## vacancy-compensated Li-doped Pca2₁ HfO<sub>2</sub>, Li on 6.25% of cation sites and vacancies on 4.69% of O sites, 0 GPa, Hf<sub>30</sub>Li<sub>2</sub>O<sub>61</sub> quasirandom supercell, single configuration, single domain, 1-axis on the long axis, 3-axis on the polarization vector as defined from cubic fluorite
DFT (LDA) results
remark: not checked against measurements
d33,f piezo coefficient of a clamped thin film (c-axis direction): -0.86 pm/V